DFT results

HSE06@PBE gives InGaAl2N4 [P-42m] (+6.75% shear strain between [110] and [001]) a calculated lowest direct bandgap of 2.985 eV.
WC predicts that CdZnO₂ [Cm] (initial space group Cm, form 2) has an E − E(Cm, form 1) of -6.09 meV per atom.